{"formula": "bare tungsten(110)", "case": "triisobutylaluminium adsorbed on a full inhibitor layer of butanethiol (bound by BuSH → C4H9S* + ½ H2; 6.1 per nm²), less one molecule per cell,, cell footprint 1.48 nm²", "xc": "transition-state theory on r2SCAN+rVV10", "remark": "not checked against measurements; the reference layer relaxed to a lower form; with estimated vibrations", "150 °C rate constant for desorption as the intact molecule, as log10(k/s⁻¹)": 12.2}